Computed values

r2SCAN meta-GGA gives Nb_W in a-W2N (unweighted average over sites) (remark: not checked against measurements; a learned potential made the glass; some hops end in hardly any well; sites were chosen for an easy hop of the host's atom) an E_m (hop into adjacent W vacancy) of 1.12 eV and a ΔQ relative to W self-diffusion (ΔE_m − E_b, vacancy mechanism, E_b > 0 for attraction) of -0.84 eV.